We ran r²SCAN+rVV10 on Ru_4 on clean monoclinic WO₃(001) (most favorable stacked or standing-up configuration) and found that its r_min(Ru-Ru) within the cluster is 2.26 angstrom, its minimum distance to surface O atoms is 2.05 angstrom, its Q_Bader of the cluster is 1.56 e, its cluster-projected net spin moment, Hirshfeld scheme is 2.1 μB and its adhesion energy relative to the free cluster frozen in its supported geometry (positive = bound) is 6.62 eV.